NbRu2Pt in P4/mmm, +2.25% shear strain between [100] and [001]
functional: hybrid DFT (HSE06)
theoretical band gap: 0.00 eV